{"compound": "bare W(110) versus amorphous Si3N4 with surface densities of 4.3 nm⁻² NH2 and 4.3 nm⁻² NH", "system": "initial uptake of tetrakis(dimethylamido)hafnium after the inhibitor p-toluidine (100 Pa; a layer with a one-molecule gap in each cell wherever it stays), at 10 Pa precursor", "method": "transition-state theory on optB88-vdW//r²SCAN+rVV10 (no better than guessing on published processes)", "remark": "r2SCAN+rVV10 missed its lab check on sticking probabilities; first steps on ideal surfaces, not a film's selectivity; one patch of a glass that a learned potential made; the slab has a lower form; this approach missed its lab check on selectivity; uptake on W(110) may be too low", "decadic logarithm of the uptake rate ratio r(W(110))/r(Si3N4) at 150 °C": -4.0, "decadic logarithm of the uptake rate ratio r(W(110))/r(Si3N4) at 250 °C": -3.6, "decadic logarithm of the uptake rate ratio r(W(110))/r(Si3N4) at 350 °C": -3.0}